According to DD-r²SCANH with spin-orbit coupling, Ag₂SiO₃ (P2₁2₁2₁, orthorhombic) has a calculated band gap of 2.85 eV.

According to r2SCAN, TiMnGa₂ (I4/mmm, tetragonal) has a ΔE_f of -0.29 eV/atom.

According to r2SCAN, the NbCuSi (210) surface (Pnma, orthorhombic) has an E_surf of 2.03 J m⁻².

At the r²SCAN+rVV10 level, the Y₃InN₂ (101̄1) surface (P6₃/mmc, hexagonal) shows an E_surf of 1.44 J m⁻².

According to r2SCAN, Sc₄Ga₂O (I4/mmm, tetragonal) has a surface energy γ of the lowest-energy face in its most stable termination of 0.97 J m⁻² and a Φ (lowest-energy face, lowest-energy termination) of 3.37 eV.

At the r2SCAN level, Li4Ag3 (Immm) shows a net spin moment of 0.00 μ_B/atom.

According to r2SCAN, CrIr₂Zn (P4/mmm, tetragonal) has a cell volume per atom of 13.6 Å3/atom.

According to r²SCANh, CaCu₁₆Hg₇Ge₈S₃₂ (Cm, monoclinic) (nonmagnetic calculation) has a calculated band gap of 1.14 eV.